Computed values

Within DFT (LDA), Ba3HfZrTiO9 (P3m1) is found to have a hole mass (harmonic mean over directions) of 1.216 m_e.
Li5HF4 (R-3m) (+3% biaxial strain in the (0001) plane) was studied in DFT-PBEsol, where its lowest optical phonon at the zone centre (negative if imaginary) equals 105.0 cm⁻¹, its mean electronic relative permittivity equals 2.363, its long-wavelength refractive index (mean over directions) equals 1.537 and its birefringence (extraordinary less ordinary index) equals -0.054.
BaMgS2O8 (R-3) (-1.2% biaxial strain in the (10-10) plane) was studied in DFT (r2SCAN), where its lowest optical phonon at the zone centre (negative if imaginary) equals 101.9 cm⁻¹, its mean electronic relative permittivity equals 2.657 and its long-wavelength refractive index (mean over directions) equals 1.630.
CdZn3Se3Te (Cm) (-1.5% uniaxial strain along [001]) was studied in rev-vdW-DF2, where its calculated smallest direct gap equals 0.270 eV.
SrCuSi (P-6m2) (on the lattice of SrGaSi) was studied in DFT (r2SCAN), where its phonon-limited resistivity at 300 K equals 20.9 μΩ cm.
Ba3SrCl4Br4 (I4mm) was studied in TPSS, where its calculated band gap equals 4.81 eV.
Within PBE0, Bi2O2Se (I4/mmm) (+4.5% shear strain between [001] and [110]) is found to have a lowest optical phonon at the zone centre (negative if imaginary) of 29.26 cm⁻¹.
L12 Au3Cu (+2% biaxial strain in the (110) plane) was studied in EAM (force field), where its lowest optical phonon at the zone centre (negative if imaginary) equals 71.60 cm⁻¹.
HfScAu8Zn2 (P-1) was studied in HSE03, where its volume equals 17.6 Å³/atom.
Within DFT (r2SCAN), Pb5Si3 (Amm2) is found to have a density of 7.188 g/cm³, a mean distance to the nearest neighbour of 2.607 Å, a lattice constant a of 4.502 Å, a lattice constant b of 8.047 Å and a mean distance from the Pb site to its 4 nearest neighbours of 2.961 Å.
W2CrSi2C5 (P3m1) was studied in DFT (LDA), where its net magnetic moment equals 0.11 μB/atom.
Within PET-OMat-S (machine-learned potential), KPbIrH6 (P3m1) (remark: doubtful: it relaxed to a cell whose proportions differ from the given one's by over 8%) is found to have a shear modulus (Hill average) of 6.50 GPa, a Young's modulus (Hill average) of 16.73 GPa, an elastic constant C11 of 42.71 GPa, an elastic constant C12 of 11.21 GPa, an elastic constant C13 of 10.73 GPa and an elastic constant C33 of 8.74 GPa.
Within HLE16, Sr5Se4Te (Immm) is found to have a calculated smallest direct gap of 3.385 eV.
Hg4SSeTe2 (I-42m) was studied in optB88-vdW, where its formation energy equals -0.25 eV/atom.
InAl2P3 (I-4m2) (+2% biaxial strain in the (001) plane) was studied in PBEsol+D3, where its calculated band gap equals 1.48 eV.
Within DFT-PBEsol, BaRhSnGe2 (I4mm) is found to have an elastic constant C33 of 135.7 GPa, an elastic constant C44 of 38.49 GPa, a Drude plasma energy (mean over directions) of 3.956 eV, a Drude plasma energy (in the basal plane) of 3.796 eV, a Drude plasma energy (along c) of 4.258 eV and a resistivity times mean free path, ρλ (mean over directions) of 20.56 10⁻¹⁶ Ω m².